1. AgBGeS4 (space group I-4, #82): vdW-DF-cx direction-averaged hole mass mh (harmonic mean) 1.645 m₀
2. MgY2GaO (space group P4/mmm): PBEsol (remark: without LO-TO splitting) ω_max(Γ) 397 cm⁻¹
3. Ni2GeO4 (space group Fd-3m), +1.5% uniaxial strain along [110]: vdW-DF2 magnetization M 0.57 μB per atom
4. MnAu4Mg3 (space group I4/mmm), +2.25% biaxial strain in the (001) plane: PBEsol+DMFT largest long-lived d-shell local moment in the paramagnetic state 3.684 Bohr magnetons, maximum equal-time d-shell moment 3.775 Bohr magnetons
5. YCo (space group P6_3/mmc, #194), using the YRu cell parameters: HSE06 magnetization M 0.33 μB per atom [experiment: YCo (amorphous): saturation moment per atom = 0.3 μB (film, 4.2 K)]
6. AgInS2 (space group R-3m, #166): HSE06 calculated minimum direct energy gap 1.035 eV [experiment: AgInS2 (chalcopyrite, I-42d): band gap = 1.87 eV (300 K)]
7. B2 NiMn (space group Pm-3m), +0.5% biaxial strain in the (001) plane: OFR2 magnetization M 2.23 μB per atom
8. rock-salt SnTe (space group Fm-3m), -1.6% uniaxial strain along [001]: AM05 calculated band gap Eg 0.00 eV [experiment: unstrained SnTe (Fm-3m): band gap = 0.18 eV]
9. ordered Ga0.5In0.5S (space group R-3m, #166): r²SCAN elastic stiffness constant C44 16.34 GPa, Voigt-Reuss-Hill Poisson ratio ν_VRH 0.336, vL (polycrystal) 4.236 km/s, S-wave velocity of the polycrystalline material 2.107 km/s, θD from elastic constants 255.4 K
10. Sc2Ag (space group I4/mmm): MS1 average volume per atom 22.2 Å³ per atom
11. TaMoPt4 (space group Pmmm, #47): v2-sregTM electronic density of states near the Fermi level (within about 0.2 eV) 0.579 states/eV per atom
12. CuNbO3 (space group P2_1/c, #14), +1.6% (100) biaxial strain, out-of-plane dimension fixed: PBEsol median energy of optical excitations 3.091 eV, strain energy 6.204 meV per atom, mean in-plane normal stress in the tension-positive convention 5.903 GPa
13. H4Pb2CuO4Cl2 (space group P4mm, #99): PBEsol+DMFT largest long-lived d-shell local moment in the paramagnetic state 0.881 Bohr magnetons, maximum equal-time d-shell moment 0.946 Bohr magnetons
14. LiTaTe2 (space group P63/mmc): r²SCAN average volume per atom 22.8 Å³ per atom
15. double perovskite MgLa2GeO6, (0001) in-plane biaxial strain of -2%: mBJ (remark: doubtful) direction-averaged hole mass mh (harmonic mean) 1.899 m₀
16. In3Ga3Se4Te2 (space group Cm, #8): PET-MAD-S 1.6+D3(BJ) (machine-learned potential) average volume per atom 28.8 Å³ per atom
17. CS2 (space group Pa-3, #205), +1.6% (001) biaxial strain, out-of-plane dimension fixed: HSE06+D3 calculated band gap Eg 4.45 eV
18. Be4ZnS5 (space group I-4m2, #119): HSE06 (remark: doubtful) conduction-band effective mass 0.42 m₀
19. ordered In0.625Ga0.375Te (space group Pm, #6): PBEsol E_f -0.24 eV/atom
20. Hf6RuRh (space group I4/mmm, #139): HSE06 electronic density of states near the Fermi level (within about 0.2 eV) 0.707 states/eV per atom, G_VRH 69.30 GPa, Young's modulus (Voigt–Reuss–Hill average) 177.7 GPa, elastic stiffness constant C11 225.7 GPa, elastic stiffness constant C12 112.4 GPa, elastic stiffness constant C13 94.66 GPa
21. CsAuSe2 (space group P4/mbm), at 1 GPa: GW (G₀W₀@r²SCAN) calculated minimum direct energy gap 2.563 eV
22. ZnAl2Se2S2 (space group P-4): PET-OMat-S (machine-learned potential) (remark: without LO-TO splitting) ω_max(Γ) 431 cm⁻¹
23. ordered Sr0.5Ca0.5O (space group P-3m1, #164), P-3m1-type order, 12% pairs of dissimilar atoms: PBEsol ΔE relative to the P-3m1 ordered structure (25% unlike pairs) 0.673 meV per atom
24. ordered Si0.5Ge0.125Sn0.375 (space group P3m1, #156), (0001) in-plane biaxial strain of +1.6%: r²SCAN+D3(BJ) average volume per atom 26.2 Å³ per atom